Rh$_{2}$SnY in I4/mmm, [110], [001] shear strain component = +1.5%
functional: HISS
calculated band gap: 0.00 eV

O$_{4}$PbSr$_{3}$ in Amm2, +3% biaxial strain parallel to (100)
functional: DFT (r2SCAN)
calculated band gap: 2.43 eV

Ca$_{3}$PbS$_{4}$ in P4/mmm, external pressure of 2 GPa
functional: hybrid DFT (HSE06)
calculated band gap: 1.67 eV

AlBr$_{2}$Cl in P1
functional: DFT (LDA)
calculated band gap: 3.76 eV

zirconium diselenide (ZrSe$_{2}$) in Cmc2$_{1}$
functional: SCAN+rVV10
calculated band gap: 0.77 eV
experiment: ZrSe2 (phase not stated): band gap = 1.2 eV (single crystal, 298 K, indirect, E perpendicular to c, optical transmission)

Mg$_{4}$Se$_{2}$SnTe$_{3}$ in R3m
functional: HISS+SOC
calculated band gap: 0.44 eV

AlIn$_{2}$N$_{4}$Sc in I-4
functional: DFT (LDA)
calculated band gap: 1.84 eV

NTaZr in P4/nmm
functional: hybrid DFT (HSE06)
calculated band gap: 0.00 eV

cubic rhenium trioxide, external pressure of 3 GPa
functional: HSEsol
calculated band gap: 0.00 eV
experiment: ReO3 (Pm-3m) at ambient pressure: band gap = 0 eV (metallic, no gap)

Cu2Ga2STe3 in C2
functional: r²SCAN+D3(BJ)-ATM
calculated band gap: 0.77 eV

Ca2Br3F in Pn-3m
functional: DFT (PBEsol)
calculated band gap: 4.05 eV

InPd$_{2}$Sr in P6$_{3}$/mmc
functional: r²SCAN-L
calculated band gap: 0.00 eV

Ba$_{2}$GaNbO$_{6}$ in Fm-3m, +3% biaxial strain parallel to (111)
functional: DFT (PBEsol)
calculated band gap: 3.13 eV

BaGe$_{2}$Mg$_{2}$ in I4/mmm, cell parameters taken from BaMg$_{2}$Au$_{2}$
functional: hybrid DFT (HSE06)
calculated band gap: 0.00 eV

AgAs$_{2}$Ga$_{3}$S$_{2}$ in P-4m2, cell parameters taken from AgGa$_{3}$As$_{2}$Se$_{2}$
functional: hybrid DFT (HSE06)
calculated band gap: 0.92 eV

CdIn$_{2}$O$_{6}$Pb in R3
functional: hybrid DFT (HSE06)
calculated band gap: 1.66 eV